First-principles data

Q: What does ωB97M-V//ωB97X-D3(BJ) (ωB97X-V for some structures) give for the exit-channel complex of the gas-phase WH2Cl3 + AlH3 → WH3Cl2 + AlH2Cl ligand exchange (doublet state) (remark: not checked against measurements; a structure keeps a stray imaginary mode; strong spin-orbit coupling is left out)?
A: The relative enthalpy at 298 K (vs. separated reactants) is -194.9 kJ/mol.